Simulation summary

## LaNiZnGa (R3m)
PBEsol+DMFT results
max. long-lived d moment (PM state): 0.075 Bohr magnetons
instantaneous d-shell moment (maximum over sites): 0.972 Bohr magnetons
quasiparticle mass enhancement factor m*/m$_{b}$: 1.104

## VB$_{3}$ (C2/m)
PBEsol+DMFT results
max. long-lived d moment (PM state): 0.000 Bohr magnetons
instantaneous d-shell moment (maximum over sites): 1.740 Bohr magnetons
quasiparticle mass enhancement factor m*/m$_{b}$: 1.124

## W$_{3}$Mo (Fm-3m)
PBEsol+DMFT results
max. long-lived d moment (PM state): 0.091 Bohr magnetons
instantaneous d-shell moment (maximum over sites): 1.712 Bohr magnetons
quasiparticle mass enhancement factor m*/m$_{b}$: 1.026

## Ti$_{6}$Mn$_{4}$FeRu (I4/mmm)
PBEsol+DMFT results
max. long-lived d moment (PM state): 0.464 Bohr magnetons
instantaneous d-shell moment (maximum over sites): 1.956 Bohr magnetons
quasiparticle mass enhancement factor m*/m$_{b}$: 1.407

## PdCoO$_{2}$ delafossite
PBEsol+DMFT results
max. long-lived d moment (PM state): 0.095 Bohr magnetons
instantaneous d-shell moment (maximum over sites): 1.030 Bohr magnetons
quasiparticle mass enhancement factor m*/m$_{b}$: 1.245

## LaScRh (P4/nmm)
PBEsol+DMFT results
max. long-lived d moment (PM state): 0.024 Bohr magnetons
instantaneous d-shell moment (maximum over sites): 1.188 Bohr magnetons
quasiparticle mass enhancement factor m*/m$_{b}$: 1.014

## CoMo (Pm-3m)
PBEsol+DMFT results
remark: not the ground state
max. long-lived d moment (PM state): 1.021 Bohr magnetons
instantaneous d-shell moment (maximum over sites): 1.830 Bohr magnetons
quasiparticle mass enhancement factor m*/m$_{b}$: 2.407

## NiCd$_{2}$Zn$_{3}$O$_{6}$ (R3)
PBEsol+DMFT results
max. long-lived d moment (PM state): 1.891 Bohr magnetons
instantaneous d-shell moment (maximum over sites): 1.923 Bohr magnetons